FeNbAs (#216)
functional: PBEsol
volume: 15 Å³ per atom

ordered Ga0.5Al0.5Sb (#115)
functional: PBEsol
electron effective mass: 0.11 electron masses